Simulation summary

[LDA] ZrNbMoPd (F-43m): energy of formation = -0.23 eV per atom
[HSE06] Ti4Ni4In2BiSb (I-4), -0.5% biaxial strain in the (001) plane: strain normal to the (001) plane = 0.376 %
[HSE06] Cu2Sn (Fd-3m): calculated band gap = 0.00 eV
[r2SCAN] K2NiF4-type Ba2SnO4, under biaxial strain of +1.6% in the (001) plane, other dimensions fixed: mean distance to the nearest neighbour = 2.248 Å, shortest distance from O to its first shell of neighbours = 2.060 Å, longest distance from O to its first shell of neighbours = 2.113 Å
[PBEsol] CaNiAgSi2 (I-4m2): elastic constant C33 = 181.0 GPa, elastic constant C44 = 55.81 GPa, Poisson's ratio (Hill average) = 0.299, longitudinal speed of sound in a polycrystal = 5.693 km/s, transverse speed of sound in a polycrystal = 3.048 km/s, elastic Debye temperature = 396.6 K
[r2SCAN] Mg3GaN3 (P4/mmm): density of states within about 0.2 eV of the Fermi level = 0.263 states/eV per atom
[r2SCAN] BaCaNb2B8 (Immm): volume = 11.3 Å³ per atom
[HSE06] HfZrNiS4 (Cm), under biaxial strain of +2% in the (001) plane, other dimensions fixed: calculated band gap = 0.99 eV
[PBEsol] Cd4ZnS3Te2 (R3m): energy of formation = -0.49 eV per atom
[PBEsol] VPdS2 (R-3m): bulk modulus = 130 GPa
[PBEsol] ordered Mg0.25Hg0.75Se (Pm-3m): energy of formation = -0.38 eV per atom
[PBEsol] rock-salt LaO, ε_biax = -3% in the (001) plane: volume = 15.8 Å³ per atom